Gd2Co2Ru3Ga9 (I4/mmm) | DFT (r2SCAN) | atomic volume 16 Å³ per atom
Mn3Ir2Au (P4/mmm) | DFT (r2SCAN) | atomic volume 14 Å³ per atom
Li2AlF5 (P-1) | DFT (r2SCAN) | atomic volume 9 Å³ per atom
CsTaS4 (Cmcm) | r2SCAN+rVV10 | atomic volume 28 Å³ per atom